DFT results

crystal, case, method, remark, result
(101) surface of α-cristobalite SiO2 with 4.9 Q³ silanols per nm², "reaction O-Ta(NMe2)4* + N2H4 → O-Ta(NMe2)3(NHNH2)* + HNMe2 (co-reactant's ligand exchange; following O-H* + Ta(NMe2)5 → O-Ta(NMe2)4* + HNMe2; the grafted Ta is bonded to one O of the surface), slab area 1.63 nm² per cell", HSE06-D3(BJ)//r2SCAN+rVV10 with a ωB97M-V cluster correction, r2SCAN+rVV10 missed its lab check on barriers; a barrierless path may exist; a higher saddle may lie on the way; the saddle covers only a later part of the step, "forward barrier relative to the initial state of the path 0.04 eV; TS energy relative to isolated reactants -1.08 eV; overall kinetic barrier (largest E_later − E_earlier over all pairs of states, counting desorption) 1.00 eV"
"Ge(100)-(2×1), with one F on each dimer atom", "etch step (*Ge)2(*GeF)GeF + Br2(g) → (*Ge)2GeBrF + *GeBrF (Br2 breaking the Ge-Ge dimer bond), 1.28 nm² cell", RPBE//r2SCAN+rVV10, "r2SCAN+rVV10 missed its lab check on barriers; a lower path may exist; a state is metallic, and so sensitive to the k-mesh; its electronic state is in doubt", energy barrier from the adsorbed reactants to the transition state 0.88 eV; TS energy relative to isolated reactants 1.01 eV; reverse activation barrier 2.69 eV; overall Ea (max. rise from any state to a later state) 1.01 eV
H-covered Si(111) with one adatom bound to each topmost Si, "etch step (*Si)GeH2(OH) + HF(g) + H2O(g) → *SiH + GeH2F(OH)(g) + H2O(g) (HF breaking the last Ge-Si back bond, with H2O as the proton's relay), supercell cross-section 1.15 nm²", HSE06-D3(BJ)//r2SCAN+rVV10, r2SCAN+rVV10 missed its lab check on barriers; a higher saddle may lie on the way; a lower path may exist; the reference surface relaxed to a lower form; the saddle covers only part of the step, energy barrier from the adsorbed reactants to the transition state 1.91 eV; TS energy relative to isolated reactants 0.98 eV; reverse barrier from the adsorbed products 1.54 eV